compound  case  functional  remark  ΔE_seg(L6→L1, the top layer), negative for favourable segregation [eV]  segregation energy, 6th atomic layer → 2nd atomic layer (negative = favourable) [eV]  segregation energy, 6th atomic layer → 3rd atomic layer (negative = favourable) [eV]  segregation energy from layer 6 to layer 4, negative if favorable [eV]
InAs(110) surface without adsorbates  neutral Si atom on As's site, surface supercell of 1.57 nm²  RPBE//r²SCAN+rVV10  r2SCAN+rVV10 missed its lab check  0.22  0.02  0.05  0.00
clean InAs(110)  neutral Be atom on In's site, 1.57 nm² cell  rev-vdW-DF2//r²SCAN+rVV10  r2SCAN+rVV10 missed its lab check; may include the trapping of the dopant's carrier  0.37  0.25  0.00  -0.01